Computed values

r²SCAN predicts that MgTiZn2 (space group P4/mmm, No. 123) has a worst-axis ρ_0λ of 18.3 ×10⁻¹⁶ Ω m² and a degree of transport spin polarisation of -37 %. r²SCAN predicts that Ti3RuPd4 (space group P4/mmm, No. 123) has a worst-axis ρ_0λ of 26.8 ×10⁻¹⁶ Ω m². r²SCAN gives LuZn12 (space group I4/mmm, No. 139) a worst-axis ρ_0λ of 19.7 ×10⁻¹⁶ Ω m². r²SCAN gives ScZr2TiBi2 (space group I4mm, No. 107) a worst-axis ρ_0λ of 70.2 ×10⁻¹⁶ Ω m². r²SCAN predicts that Ca2PdZn3Ge4 (space group P-4m2, No. 115) has a worst-axis ρ_0λ of 22.5 ×10⁻¹⁶ Ω m². r²SCAN gives YPd4Al8 (space group I4/mmm, No. 139) a worst-axis ρ_0λ of 18.6 ×10⁻¹⁶ Ω m². r²SCAN gives Y2Ir2Zn15 (space group R-3m, No. 166) a worst-axis ρ_0λ of 24.4 ×10⁻¹⁶ Ω m². r²SCAN predicts that LaIrSbO (space group P4/nmm, No. 129) has a worst-axis ρ_0λ of 320 ×10⁻¹⁶ Ω m². r²SCAN gives Mo2Fe3Ni (space group P6_3/mmc, No. 194) a worst-axis ρ_0λ of 19.3 ×10⁻¹⁶ Ω m². r²SCAN gives Y5IrAg4 (space group P4/mmm) a worst-axis ρ_0λ of 16.5 ×10⁻¹⁶ Ω m². r²SCAN gives Zr3RhPt2ZnIn2 (space group Amm2, No. 38) a worst-axis ρ_0λ of 44.9 ×10⁻¹⁶ Ω m². r²SCAN gives Zr3Mn7Fe2 (space group R-3m, No. 166) a worst-axis ρ_0λ of 21.9 ×10⁻¹⁶ Ω m² and a degree of transport spin polarisation of 18 %. r²SCAN predicts that La2PtSn (space group Amm2, No. 38) has a worst-axis ρ_0λ of 89.2 ×10⁻¹⁶ Ω m². r²SCAN predicts that TaCoGe (space group Pnma, No. 62) has a worst-axis ρ_0λ of 83.1 ×10⁻¹⁶ Ω m². r²SCAN predicts that La2RhPt (space group Amm2, No. 38) has a worst-axis ρ_0λ of 20.3 ×10⁻¹⁶ Ω m². r²SCAN predicts that BaLa4In5 (space group P4/mmm, No. 123) has a worst-axis ρ_0λ of 63.5 ×10⁻¹⁶ Ω m². r²SCAN gives Sc4Ni2RhIn (space group R-3m, No. 166) a worst-axis ρ_0λ of 41.4 ×10⁻¹⁶ Ω m². r²SCAN predicts that Sc4Rh2PtAu (space group R-3m) has a worst-axis ρ_0λ of 9.59 ×10⁻¹⁶ Ω m². r²SCAN gives Sc3Zr2 (space group C2/m, No. 12) a worst-axis ρ_0λ of 38.8 ×10⁻¹⁶ Ω m² and a degree of transport spin polarisation of 9 %. r2SCAN+rVV10 gives Y3MnTe (space group P2_1/m, No. 11) a worst-axis ρ_0λ of 90.8 ×10⁻¹⁶ Ω m². r²SCAN predicts that Y2ScPd2 (space group P4/mbm, No. 127) has a worst-axis ρ_0λ of 36.5 ×10⁻¹⁶ Ω m². r²SCAN gives Ba2AgAl7 (space group P-4m2) a worst-axis ρ_0λ of 41.8 ×10⁻¹⁶ Ω m². r²SCAN gives Sr2Rh3Sb (space group P6_3/mmc, No. 194) a worst-axis ρ_0λ of 27.2 ×10⁻¹⁶ Ω m². r²SCAN gives Sc2MgO (space group R3m, No. 160) a worst-axis ρ_0λ of 71.7 ×10⁻¹⁶ Ω m². r²SCAN predicts that Hf2MnFe (space group P4/mmm) has a worst-axis ρ_0λ of 8.14 ×10⁻¹⁶ Ω m² and a degree of transport spin polarisation of 28 %. r²SCAN gives FeNi8Pd3 (space group Pm) a worst-axis ρ_0λ of 19.1 ×10⁻¹⁶ Ω m² and a degree of transport spin polarisation of 71 %. r²SCAN predicts that Pd6GaAl (space group Cmmm, No. 65) has a worst-axis ρ_0λ of 14.7 ×10⁻¹⁶ Ω m². r²SCAN gives Ag2Ga2Sn (space group C2/m, No. 12) a worst-axis ρ_0λ of 13.9 ×10⁻¹⁶ Ω m². r²SCAN gives Sc2V4Zn3C3 (space group C2/c, No. 15) a worst-axis ρ_0λ of 32.3 ×10⁻¹⁶ Ω m². r²SCAN predicts that ZrAgGa (space group P-62m, No. 189) has a worst-axis ρ_0λ of 54.2 ×10⁻¹⁶ Ω m². r²SCAN predicts that ZrCuAl2 (space group P4/mmm) has a worst-axis ρ_0λ of 16.6 ×10⁻¹⁶ Ω m². r²SCAN predicts that Y2Pt3GaSn4 (space group P-4m2, No. 115) has a worst-axis ρ_0λ of 49.9 ×10⁻¹⁶ Ω m².